Calculated properties

Nb₄N₅ (I4/m, #87), (110) slab, thickness t = 4.8 Å by PBEsol+DMFT -> maximum PM-phase persistent d-shell moment 0.060 μ_B, largest instantaneous d-electron local moment 1.582 μ_B, quasi-particle mass in units of the bare band mass 1.085
CoAgCu₄ (P4mm, #99) by HSE06 (remark: doubtful: it includes the strain energy of another functional's geometry) -> E_f 0.08 eV atom⁻¹